Calculated properties

[ωB97X-D3(BJ)] gaseous NbF4(OiPr)⁻, doublet, anion of: tetrafluoro(isopropoxo)niobium: highest Hirshfeld-partitioned spin population at a single F center = 0.06, Hirshfeld spin population of the OiPr group = 0.06